{"formula": "V_O with 2 added H near the a-Al2O3/a-InGa3Zn2O8 interface", "case": "within non-crystalline Al2O3, 1.2 Å from interface no. 1", "xc": "r2SCAN", "remark": "one site in one model; one charge is only metastable; the glass itself may hold the carrier; includes a wider rearrangement of the stack; the same calculation in HSE06 missed its lab check", "transition level above valence band of amorphous InGa3Zn2O8 (+1/0) [eV]": 1.79}
{"formula": "V_O + NH complex near the a-HfO2/a-InGa3Zn2O8 interface", "case": "within non-crystalline InGa3Zn2O8, 0.7 Å from interface no. 1", "xc": "TASK", "remark": "one site in one model; the passivant doesn't stay bonded at the defect; includes a wider rearrangement of the stack; the same calculation in HSE06 missed its lab check", "transition level above valence band of amorphous InGa3Zn2O8 (+4/0) [eV]": 1.32}